Simulation summary

| formula | space group | case | method | remark | result |
|---|---|---|---|---|---|
| LaTa2Fe3 | No. 123 | - | PET-OMat-S (machine-learned potential) | - | GH 40.24 GPa; Young's modulus (Voigt–Reuss–Hill average) 110.6 GPa; elastic stiffness constant C11 265.0 GPa; elastic stiffness constant C12 104.8 GPa; elastic stiffness constant C13 77.02 GPa; elastic stiffness constant C33 269.4 GPa |
| (100) RhNi4 surface | No. 87 | 8.4 Å thick layer | DFT (PBEsol) | - | average DOS within approximately ±0.2 eV of the Fermi level 1.531 states/eV per atom; spin polarization near EF -56.94 %; maximum atom-resolved spin moment 0.815 Bohr magnetons |
| rock-salt scandium nitride | - | - | LDA (VWN) | - | calculated E_LUMO − E_HOMO 0.148 eV |
| CsLaTe2 | No. 166 | - | DFT (PBEsol) | - | enthalpy of formation -1.47 eV/atom |
| VZn2Ga | P4/mmm | neutral Zn-on-Ga antisite, 32-atom cell, from the pure elements | DFT (PBEsol) | - | ΔEf 0.20 eV |
| Ba2Mg6Ga3 | No. 157 | neutral Mg-on-Ba antisite defect, calculated in a cell of 33 atoms | TM | doubtful: the cell's symmetry or starting geometry may have kept it from a lower structure | average DOS within approximately ±0.4 eV of the Fermi level 0.625 states/eV per atom |
| FeCoNiB3 | No. 8 | - | PBEsol+DMFT | - | highest long-lived on-site d-electron moment in the paramagnetic (PM) phase 0.746 Bohr magnetons; maximum short-time (τ = 0) d-shell moment 1.822 Bohr magnetons |
| K2BC3N3 | Fdd2 | - | r2SCAN meta-GGA | - | enthalpy of formation -0.33 eV/atom |
| dihafnium selenide | - | (0001)-oriented slab, around 12 angstroms thick, outermost hafnium swapped out for tin | MS1 | - | average DOS within approximately ±0.2 eV of the Fermi level 0.395 states/eV per atom |
| TaNb10 | C2/m | - | HSE12s | - | average DOS within approximately ±0.4 eV of the Fermi level 1.227 states/eV per atom |
| ordered Cd0.5Zn0.5Sn3O4 | No. 6 | neutral Sn vacancy (site 2 of 6), 32-atom cell, chemical potentials of the pure elements | HSE06+D3(BJ) | doubtful: it includes the strain energy of another functional's geometry | ΔEf 1.92 eV |
| (001) pyrite-type sodium superoxide surface | - | 10.9 Å thick layer | HSE06 hybrid DFT | - | calculated minimum vertical band gap 2.375 eV |